{"formula": "tetragonal Ti4Ru5In", "sg": "P4/mmm, No. 123", "xc": "r2SCAN meta-GGA", "shear modulus G [GPa]": 109, "Young's modulus E [GPa]": 280, "negative ratio of transverse to axial strain": 0.29, "theoretical density [g/cc]": 9.09, "bulk modulus B [GPa]": 217, "Ranganathan–Ostoja-Starzewski anisotropy index": 0.20}
{"formula": "Gd3Pd6Sb5", "sg": "Pmmn", "xc": "r2SCAN meta-GGA", "size of the spin moment per gadolinium atom with spin-orbit interaction included [μB]": 7.09, "net spin magnetisation including spin-orbit coupling [μB per formula unit]": 7.17}